Calculated properties

[DD-RSH-CAM] wurtzite CdS in P6₃mc, No. 186, molybdenum interstitial (Moᵢ): d_min(Mo–S), q = +3 = 2.57 Å, d_min(Mo–S), q = +2 = 2.60 Å, d_min(Mo–S), q = +1 = 2.60 Å, d_min(Mo–S), q = 0 = 2.45 Å